{"compound": "(001)-oriented tetragonal molybdenum disilicide surface", "system": "11.7 Å thick film", "method": "GGA-PBEsol", "surface energy σ [J m⁻²]": 2.6}
{"compound": "(010)-oriented PtNiGeSi surface", "space_group": "P2₁/m", "system": "5.3 Å thick film", "method": "GGA-PBEsol", "remark": "doubtful: the cell's symmetry or starting geometry may have kept it from a lower structure", "surface energy σ [J m⁻²]": 1.7}
{"compound": "PtS2", "space_group": "P-3m1", "system": "sheet, 1 layer", "method": "PET-OMat-S+D3(BJ) (machine-learned potential)", "E_f [eV/atom]": -0.4}
{"compound": "MgZnO2", "system": "(11-20) film, about 8 Å thick ({110} on the underlying cubic axes), with Hg for the outermost Zn", "method": "HSE06@PBE", "ionization potential [eV]": 6.3}
{"compound": "(11-20)-oriented GaAl₃P₃As surface", "space_group": "R3m", "system": "3.9 Å thick film", "method": "PET-MAD-S 1.6+D3(BJ) (machine-learned potential)", "surface energy σ [J m⁻²]": 0.9}
{"compound": "TaW₂S₆", "system": "nanosheet", "method": "GGA-PBEsol", "mean NN distance [angstrom]": 2.408, "separation of the outermost nuclei along the surface normal [angstrom]": 3.102, "a-axis length [angstrom]": 5.560, "avg. distance from W to its 6 NNs [angstrom]": 2.404, "avg. distance from Ta to its 6 NNs [angstrom]": 2.443}
{"compound": "pyrite-type silicon diarsenide", "space_group": "Pa-3", "system": "Te on the As site, 1/16 substitution", "method": "r²SCAN", "remark": "doubtful: it includes the strain energy of another functional's geometry", "substitution energy E_sub [eV]": 0.8}
{"compound": "(010)-oriented Ti₂HfCN₂ surface", "space_group": "Imm2", "system": "4.3 Å thick film", "method": "GGA-PBEsol", "mean NN distance [angstrom]": 2.088, "slab thickness between the outermost nuclei [angstrom]": 2.348, "minimum interatomic distance [angstrom]": 2.061}
{"compound": "BaPtSi3", "space_group": "I4mm", "system": "neutral C interstitial, 25-atom cell, from the pure elements", "method": "PET-OMAD-S (machine-learned potential)", "formation energy [eV]": 1.4}
{"compound": "(001)-oriented fcc lanthanum surface", "system": "10.2 Å thick film", "measured": "La (α, hexagonal, P63/mmc): work function = 3.5 eV", "method": "GGA-PBEsol", "work function φ [eV]": 2.8}
{"compound": "In₃Se₂S", "space_group": "Cm", "system": "nanosheet, N = 2 layers", "method": "optB88-vdW", "remark": "doubtful", "ionization potential [eV]": 5.8}
{"compound": "dimanganese antimonide (Mn₂Sb)", "space_group": "P4/nmm", "system": "(100) face, 9.7 Å thick film", "method": "GGA-PBEsol", "remark": "not the ground state; doubtful: the cells may differ in a second way, such as a distortion that only some of them made, so their differences needn't come from the stated change", "magnetization M [Bohr magnetons per atom]": 1.6}